We ran optB88-vdW on CaMgTl2BrCl5 [P1] (at 4 GPa) and found that its calculated lowest direct band-gap energy E_dir is 3.530 eV.
We ran r²SCAN0 on tetragonal ordered AlP0.5As0.5 [No. 115] ((110) plane strained biaxially by -2%) and found that its calculated lowest direct band-gap energy E_dir is 2.869 eV.
We ran GGA-PBEsol on rhombohedral Al4C3 ((11-20) plane strained biaxially by -0.75%) and found that its calculated lowest direct band-gap energy E_dir is 1.921 eV.
We ran HSE on Mg2ZnBN3 [P63/mmc] and found that its calculated lowest direct band-gap energy E_dir is 2.052 eV.
When full-Heusler Ba2AuSb is calculated with SCAN, the calculated lowest direct band-gap energy E_dir is 1.216 eV.
When tetragonal ordered Sc0.75In0.25N [No. 139] (at 3 gigapascals) is calculated with GW (G0W0@PBE), the calculated lowest direct band-gap energy E_dir is 1.725 eV.
When Sn2Ge3S2Se3 [R3m] (-2.25% uniaxial strain along [0001]) is calculated with BEEF-vdW, the calculated lowest direct band-gap energy E_dir is 0.399 eV.
When AlB2N3 [P63mc] (-0.5% biaxial strain in the (0001) plane) is calculated with DD-RSH-CAM, the calculated lowest direct band-gap energy E_dir is 7.425 eV.
We ran HSE on tetragonal Sc2InY2N5 [No. 107] and found that its calculated lowest direct band-gap energy E_dir is 1.285 eV.
We ran r²SCANh on trigonal CsZnBiF6 [No. 149] ((10-10) plane strained biaxially by -1.5%) and found that its calculated lowest direct band-gap energy E_dir is 6.030 eV.
We ran GGA-PBEsol on monoclinic Cd3HgSTe3 [No. 6] (at 6 gigapascals) and found that its calculated lowest direct band-gap energy E_dir is 0.244 eV.
When trigonal ScInAlN3 [No. 156] is calculated with HSE, the calculated lowest direct band-gap energy E_dir is 3.498 eV.